DFT results

transition-state theory with Eckart tunneling on CCSD(T)//ωB97X-D3(BJ) predicts that the gas-phase reaction between GaF3 and atomic H yielding GaF2 and HF by abstraction (remark: this method's rates of abstraction were about tenfold off measurements; its basis overbinds saddles with such heavy atoms, so the barrier is probably too low) has a common logarithm of the high-pressure limiting rate coefficient in cm³ molecule⁻¹ s⁻¹ at 100 °C of -15.6, a common logarithm of the high-pressure limiting rate coefficient in cm³ molecule⁻¹ s⁻¹ at 200 °C of -14.5, a common logarithm of the high-pressure limiting rate coefficient in cm³ molecule⁻¹ s⁻¹ at 300 °C of -13.7 and a common logarithm of the high-pressure limiting rate coefficient in cm³ molecule⁻¹ s⁻¹ at 400 °C of -13.2.
transition-state theory with Eckart tunneling on PW6B95-D3(BJ)//ωB97X-D3(BJ) gives the gas-phase reaction CoCp(CO) + HOSiH2OSiH2OH → CoH(OSiH2OSiH2OH)Cp(CO) (second reactant: a molecular model of a pair of neighbouring silanols; surface modeled: silica) (remark: not checked against measurements; a proton relay through the neighboring OH wasn't searched, and can be far lower; needs a change of spin, so may be far slower) a singlet-channel log₁₀[k∞(100 °C)/(cm³ molecule⁻¹ s⁻¹)] of -29.1, a singlet-channel log₁₀[k∞(200 °C)/(cm³ molecule⁻¹ s⁻¹)] of -26.7, a singlet-channel log₁₀[k∞(300 °C)/(cm³ molecule⁻¹ s⁻¹)] of -25.0 and a singlet-channel log₁₀[k∞(400 °C)/(cm³ molecule⁻¹ s⁻¹)] of -23.8.